Within DFT (PBE), Ca2SnTiO6 in Amm2, orthorhombic is found to have a volume per atom of 13.0 A^3/atom.